HfAuCu4 (F-43m) by HSE06 hybrid DFT → D(E) averaged from about 0.2 eV below to about 0.2 eV above E_F 0.365 states/eV per atom
LiTiPb2O6 (R3), +3% uniaxial strain along [1-100], other dimensions held by HSE06 hybrid DFT → D(E) averaged from about 0.2 eV below to about 0.2 eV above E_F 0.183 states/eV per atom